DFT results

| Formula | Space group | expt. | Functional | Lattice parameter a [Å] | Cell length b [Å] | Cell parameter along the c axis [Å] | D_calc [g/cm³] | Average nearest-neighbor distance [Å] | min. Ga–1NN distance [Å] |
|---|---|---|---|---|---|---|---|---|---|
| orthorhombic thallium gallium diselenide | I222, #23 | TlGaSe2 (C2/c): density 6.34 g/cm³ (single crystal, 293 K) | DFT (PBE) | 6.800 | 7.914 | 8.197 | 6.505 | 2.716 | 2.467 |